DFT results

compound & space group & system & functional & third-order anharmonic force in classically sampled thermal configurations as a percent of the harmonic force & four-phonon share of heat-carrying phonon scattering in per cent & Wigner coherence term as a percentage of total κL \\
\hline
As2TeSe2 & C2/m, monoclinic & at 300 K & r2SCAN+rVV10 & 18 & 11 & 12 \\